First-principles data

BiNi₂SnO₆ in R3 was studied in r2SCAN+U, where its size of the spin moment per nickel atom with spin-orbit interaction included equals 1.68 μB and its size of the spin moment per oxygen atom with spin-orbit interaction included equals 0.15 μB.
Ce₂NpZrN₆ in P2₁/c was studied in r2SCAN meta-GGA, where its mean atomic volume equals 13.9 A^3/atom.
Within r2SCAN meta-GGA, K₂TlGaF₆ in R3̄ is found to have a Bader volume averaged over K sites of 20.2 Å³, a Bader volume averaged over Tl sites of 29.3 Å³, a Bader volume averaged over Ga sites of 6.5 Å³ and a Bader volume averaged over F sites of 15.9 Å³.
Within HSE06 hybrid DFT, Ca₂YbRuO₆ in P2₁/c is found to have a theoretical band-gap energy of 2.46 eV.
Within r2SCAN meta-GGA, Y2GeSi in Pmc21 is found to have a mean atomic volume of 22.2 A^3/atom.
Within r2SCAN meta-GGA, La3OsO8 in P-1 is found to have a ΔEf of -2.82 eV/atom.
Within r2SCAN+rVV10, Tl₂YGaBr₆ in R3 is found to have a ⟨q_Bader⟩(Tl) of 0.72 e, a ⟨q_Bader⟩(Y) of 2.08 e, a ⟨q_Bader⟩(Ga) of 0.70 e and a ⟨q_Bader⟩(Br) of -0.70 e.
Within r2SCAN+rVV10, Cs₃TbAc₂Se₆ in C2/m (remark: 4f levels left out) is found to have an E_above_hull of 13 meV atom⁻¹, a volumetric mass density of 5.69 g/cm^3 and a spin-orbit-corrected formation energy per atom of -2.059 eV/atom.
ordered SrZr₀.₅Ti₀.₅O₃ in I4/m was studied in r2SCAN meta-GGA, where its pressure derivative of the band gap equals 22.8 meV/GPa, its theoretical dE_g/d ln V equals -3.87 eV, its theoretical derivative of the smallest direct gap with respect to ln V equals -4.02 eV and its modulus of hydrostatic compression equals 170 GPa.
Within r2SCAN with spin–orbit coupling, NaInSe₂ in R3̄m is found to have a magnitude of the valence-band spin splitting of 0.00 meV, a valence-band spin-splitting coefficient α of 0.00 eV Å, a spin splitting of the conduction band of 0.00 meV and a conduction band spin splitting parameter αc of 0.00 eV Å.
Within r2SCAN meta-GGA, K2ZnNp3O12 in C2/m is found to have an electron effective mass along the b axis of 21 m_e.
Within r2SCAN meta-GGA, CaFeCoC₂ in I4̄m2 is found to have a ⟨q_Bader⟩(Ca) of 1.42 e, a ⟨q_Bader⟩(Fe) of 0.60 e, a ⟨q_Bader⟩(Co) of 0.41 e and a ⟨q_Bader⟩(C) of -1.21 e.